DFT results

crystal	symmetry	case	theory	result
ordered Zr0.5Ti0.5Te2	P2/m	-3% [001] uniaxial strain	DFT (LDA)	strain energy per atom 6.352 meV atom⁻¹; uniaxial stress (tension positive) -2.452 GPa
ordered Mg0.5Zn0.5O	Pmn21	biaxially strained by +0.8% in the (001) plane	DFT (LDA)	strain energy per atom 0.546 meV atom⁻¹; average in-plane normal stress (+ tensile, − compressive) 1.031 GPa
Ti2RuSi2	Immm	biaxially strained by +1.6% in the (001) plane	PET-OMat-S (machine-learned potential)	strain energy per atom 9.390 meV atom⁻¹; average in-plane normal stress (+ tensile, − compressive) 5.998 GPa
CdZn3S3Te	Cm	+1.5% [100] uniaxial strain	PET-OMAD-S (machine-learned potential)	strain energy per atom 1.141 meV atom⁻¹; uniaxial stress (tension positive) 1.086 GPa
YScO4	Cm	biaxially strained by +2% in the (010) plane	DFT (PBEsol)	strain energy per atom 6.379 meV atom⁻¹; average in-plane normal stress (+ tensile, − compressive) 4.524 GPa
rock salt PbTe	-	+1.5% [110] uniaxial strain	PET-OMat-S (machine-learned potential)	strain energy per atom 0.829 meV atom⁻¹; uniaxial stress (tension positive) 0.492 GPa
YScAl2N4	P2/m	biaxially strained by +2.4% in the (001) plane	DFT (PBEsol)	strain energy per atom 17.97 meV atom⁻¹; average in-plane normal stress (+ tensile, − compressive) 11.12 GPa
Ti3Sn	Pm-3m	+1.6% biaxial strain in the (001) plane	PET-OMat-S (machine-learned potential)	strain energy per atom 0.050 meV atom⁻¹; average in-plane normal stress (+ tensile, − compressive) 0.148 GPa
InAl3PSb3	R3m	ε = -3% along [11-20], all other strain components zero	DFT (LDA)	strain energy per atom 8.675 meV atom⁻¹; uniaxial stress (tension positive) -3.424 GPa
Mg3Zn3S2Te3Se	Cm	+1% [010] uniaxial strain	PET-OMat-S (machine-learned potential)	strain energy per atom 0.453 meV atom⁻¹; uniaxial stress (tension positive) 0.544 GPa
MgHgZn2Se4	P-4m2	-1.5% biaxial strain in the (001) plane	DFT (r2SCAN)	strain energy per atom 2.166 meV atom⁻¹; average in-plane normal stress (+ tensile, − compressive) -0.932 GPa
CaAgRhH6	F-43m	+0.75% uniaxial strain along [001]	DFT (PBEsol)	strain energy per atom 0.118 meV atom⁻¹; uniaxial stress (tension positive) 0.555 GPa
chalcopyrite CuGaSe2	-	-1.6% [100] uniaxial strain	CHGNet 0.3.0+D3(BJ) (machine-learned potential)	strain energy per atom 0.208 meV atom⁻¹; uniaxial stress (tension positive) -0.149 GPa
YPd2Ge2	I4/mmm	+0.5% [100] uniaxial strain	PET-OMat-S (machine-learned potential)	strain energy per atom 0.118 meV atom⁻¹; uniaxial stress (tension positive) 0.420 GPa
zinc-blende BP	F-43m	-3% biaxial strain in the (110) plane	PET-OMat-S (machine-learned potential)	strain energy per atom 27.31 meV atom⁻¹; average in-plane normal stress (+ tensile, − compressive) -13.02 GPa
Cs4AuHCl2	P2/m	+1% [010] uniaxial strain	DFT (r2SCAN)	strain energy per atom 0.133 meV atom⁻¹; uniaxial stress (tension positive) 0.100 GPa